DFT results

Formula & Symmetry & System & Functional & Remark & Result \\
\hline
Cs2PbBrI3 & Immm, orthorhombic & - & GGA-PBEsol & - & hole mass (harmonic mean over directions) 0.247 m_e \\
Fe5Co2Pt2Ni & P4mm & (110) surface, 7.6 Å film & r²SCAN & - & density of states within about 0.2 eV of the Fermi level 0.624 states/eV per atom; largest spin moment on one atom 3.417 μB \\
Ba2HgO2Br2(010) slab & C2/m, monoclinic & 10.6 Å thick & HSE & - & mean distance to the nearest neighbour 2.516 Å; distance between the film's outermost nuclei 8.622 Å; shortest distance between two atoms 1.962 Å \\
Mg3PdIn & - & (001)-cut slab, ~9 Å thick, indexed on the ordered crystal's axes & WC & - & work function 4.01 eV \\
Zr3SSe5 & P31m, trigonal & atomically thin sheet, 1-layer slab & r2SCAN+D3(BJ) & - & calculated smallest direct gap 1.519 eV \\
HfZrNbS6 & P312, trigonal & atomically thin sheet, 4-layer stack & HSE06+D3(BJ) & - & calculated band gap 0.00 eV \\
Sc3Mn2CuPb3 & Amm2 & - & r²SCAN & doubtful: it includes the strain energy of another functional's geometry & energy of mixing from ScCuPb and ScMnPb in the P-62m structure -42.33 meV/atom \\
Zr3CN2 & P-6m2, hexagonal & oxygen on the nitrogen site (O(N)) (site 1 of 2), 1 in every 12 substituted & GGA-PBEsol & - & substitution energy -1.88 eV \\
Ti5Ru4Ga & P4/mmm & (110) surface, 4.3 Å film & r²SCAN & - & density of states within about 0.2 eV of the Fermi level 0.792 states/eV per atom \\
Sc12TiIn3 & P4/mmm, tetragonal & aluminum on the indium site (Al(In)) (site 1 of 2), 1 in every 6 substituted & AM05 & doubtful: it includes the strain energy of another functional's geometry & substitution energy 0.20 eV \\
Sr2As5P & Cm, monoclinic & - & MACE-MPA-0 (machine-learned potential) & - & transverse speed of sound in a polycrystal 2.204 km/s; elastic Debye temperature 250.0 K \\
CdSnGe2O6(010) slab & C2/c, monoclinic & 10.0 Å thick & GGA-PBEsol & - & electron affinity 4.05 eV \\